| Formula | Symmetry | System | Theory | Result |
|---|---|---|---|---|
| TaVC2 | R-3m | (10-10) slab, d_slab = 5.3 Å | PBEsol | mean distance to the nearest neighbour 1.959 Å; distance between the film's outermost nuclei 4.222 Å; shortest distance between two atoms 1.887 Å |
| CsRbZn2Br6 | P-6m2 | - | RPBE | shear modulus (Hill average) 4.50 GPa; Young's modulus (Hill average) 12.26 GPa; highest zone-centre vibration of the computed cell 179.4 cm⁻¹; energy of mixing from CsZnBr3 and RbZnBr3 in the P63/mmc structure 1.242 meV/atom; Poisson's ratio (Hill average) 0.363 |